DFT results

Crystal & Space group & Case & Functional & Remark & Net spin moment of the cell [μB] \\
\hline
Mn-Co-Sn compound MnCo$_{2}$Sn & Fm$\bar{3}$m & $\mathrm{Pt_{Co}}$, 1 in 16 & DFT (PBEsol) & doubtful & 41.06 \\